DFT results

We ran Tersoff (force field) on cubic GeSi₇ in P4̄3m (ε_biax = -0.75% in the (001) plane) and found that its energy relative to the unstrained cell is 1.130 meV/atom and its mean in-plane stress, positive in tension is -1.138 GPa. We ran PBE+D3 on Sn2GeSi in P-4m2 (at 1.5 GPa) and found that its volume is 28.0 Å³ per atom. When orthorhombic InPb₂VO₆ in Amm2 is calculated with LDA, the mean electron mass is 1.24 electron masses. When orthorhombic Fe₃CoPd₄Ni₄ in Pmm2 (ε_biax = -0.8% in the (001) plane) is calculated with GGA-PBEsol, the lattice constant a is 3.594 Å, the lattice constant b is 3.603 Å, the lattice constant c is 11.19 Å, the density is 10.17 g/cm³, the mean distance to the nearest neighbour is 2.543 Å and the shortest distance from Co to its first shell of neighbours is 2.544 Å. We ran GGA-PBE on monoclinic Mn₂AlSb in P2₁ and found that its lattice constant a is 4.939 Å, its lattice constant b is 4.990 Å, its lattice constant c is 4.943 Å, its density is 7.050 g/cm³, its mean distance to the nearest neighbour is 2.535 Å and its β of the conventional cell is 90.61 °. We ran GGA-PBEsol on BaSrV2O6 in P-6m2 (spins ferromagnetic) and found that its net moment is 0.04 μB per atom. When monoclinic InScO₃ in Cm (at the lattice parameters of InGaO₃) is calculated with LDA, the theoretical smallest direct gap is 2.535 eV. We ran r2SCAN+rVV10 on tetragonal CoPt₂NiAl₄ in I4mm and found that its net moment is 0.12 μB per atom.